DFT results

According to rev-vdW-DF2, the reaction WH2(cyclo[CCHCHCHCH])(Cp)* → WH2(Cp)* + cyclo[CCHCHCHCH]* on W(110) (remark: this method missed its lab check) has an Ea from the adsorbed reactant of 1.14 eV.
According to optB88-vdW//rev-vdW-DF2, the elementary step AlCl3I* → AlCl3* + I* at the Al/Sc-terminated (111) surface of Al3Sc (remark: the same calculation in rev-vdW-DF2 missed its lab check) has an Ea from the adsorbed reactant of 0.20 eV.
At the r2SCAN+rVV10//rev-vdW-DF2 level, the reaction Al(CH3)* → Al* + CH3* on Al-terminated Al3Ta(110) (remark: the same calculation in rev-vdW-DF2 missed its lab check) shows an Ea from the adsorbed reactant of 0.65 eV.
According to rev-vdW-DF2, the reaction Ir(cod)(Cp)* → Ir(cod)* + (Cp)* on Ir(111) (cod: 1,5-cyclooctadiene) (remark: this method missed its lab check; the saddle is mainly another motion than the bond's breaking) has an Ea from the adsorbed reactant of 1.08 eV and a transition-state level on the energy profile, with the gas-phase reactant as zero of -0.14 eV.
According to optB88-vdW//rev-vdW-DF2, COH(ads) → CO(ads) + H(ads) on the Co(0001) surface (remark: the same calculation in rev-vdW-DF2 missed its lab check) has an Ea from the adsorbed reactant of 1.03 eV.
According to r2SCAN+rVV10//rev-vdW-DF2, the reaction SiClCH3* → CH3* + SiCl* on Si-terminated TaSi2(10-12) (remark: the same calculation in rev-vdW-DF2 missed its lab check; a lower path, on which other bonds change too, may exist) has an Ea from the adsorbed reactant of 1.37 eV.
At the rev-vdW-DF2 level, the reaction TiCpCl* → Ti(Cp)* + Cl* on N/Ti-terminated TiN(100) (remark: this method missed its lab check) shows an Ea from the adsorbed reactant of 1.49 eV.
According to r2SCAN+rVV10//rev-vdW-DF2, the dissociation of adsorbed C2H5 into adsorbed CH3 and CH2 on Si-terminated C49 TiSi2(021) (lattice parameters a < c < b) (remark: the same calculation in rev-vdW-DF2 missed its lab check) has an Ea from the adsorbed reactant of 2.22 eV.
At the optB88-vdW//rev-vdW-DF2 level, BHCl2(ads) → BHCl(ads) + Cl(ads) on the Cu(111) surface (remark: the same calculation in rev-vdW-DF2 missed its lab check) shows an Ea from the adsorbed reactant of 0.23 eV and a transition-state level on the energy profile, with the gas-phase reactant as zero of -0.39 eV.
At the RPBE//rev-vdW-DF2 level, Ti(C2H4)(CH3)Cl2* dissociation to Ti(CH3)Cl2* + C2H4* on Al3Ti(110)-Al shows an Ea from the adsorbed reactant of 0.48 eV.
According to optB88-vdW//rev-vdW-DF2, the reaction CH3NCO* → CH3N* + CO* on Ru(10-11) (remark: the same calculation in rev-vdW-DF2 missed its lab check) has an Ea from the adsorbed reactant of 0.43 eV and a transition-state level on the energy profile, with the gas-phase reactant as zero of -1.72 eV.
At the optB88-vdW//rev-vdW-DF2 level, (CH3)2NNH2(ads) → CH3N(CH2)NH2(ads) + H(ads) on the Mo(110) surface (remark: the same calculation in rev-vdW-DF2 missed its lab check) shows an Ea from the adsorbed reactant of 0.58 eV and a transition-state level on the energy profile, with the gas-phase reactant as zero of -1.22 eV.
According to optB88-vdW//rev-vdW-DF2, the reaction SiHN(C(CH3)(NCH3))(CH3)* → Me-amd* + SiH* on Co/Si-terminated CoSi(100) (Me-amd: N,N'-dimethylacetamidinate) (remark: the same calculation in rev-vdW-DF2 missed its lab check) has an Ea from the adsorbed reactant of 0.07 eV.
According to optB88-vdW//rev-vdW-DF2, the reaction AlH(Cp)* → Al(Cp)* + H* on Al/Co-terminated CoAl(110) (remark: the same calculation in rev-vdW-DF2 missed its lab check) has an Ea from the adsorbed reactant of 0.01 eV.
According to rev-vdW-DF2, AlH(CH3)2(ads) → AlH(CH3)(ads) + CH3(ads) on mixed-terminated (Al/Rh) RhAl(110) (remark: this method missed its lab check; a bond is so stretched that an adsorbate may be little more than its pieces; only an estimate, as no saddle converged) has an Ea from the adsorbed reactant of 0.24 eV.
According to rev-vdW-DF2, the reaction SiCH3* → CH3* + Si* on Si-terminated Mo3Si(110) (remark: this method missed its lab check) has an Ea from the adsorbed reactant of 1.04 eV.